DFT results

| crystal | space group | case | functional | position of the ³T_2(³F) band of Ni²⁺ [eV] | Ni²⁺ ³T_1(F) absorption band energy [eV] | Ni²⁺ ³A_2 → ³T_1(P) transition energy [eV] |
|---|---|---|---|---|---|---|
| farringtonite (Mg3O8P2) | - | - | NEVPT2 | 0.87 | 1.51 | 3.17 |
| Cl3KMg | Pnma | ion: Ni2+, site: Mg | NEVPT2 | 0.74 | 1.27 | 2.93 |
| BaMg2O12S3 | R-3c | - | NEVPT2 | 0.78 | 1.34 | 3.05 |
| MgO4S | R-3c | - | NEVPT2 | 0.88 | 1.51 | 3.17 |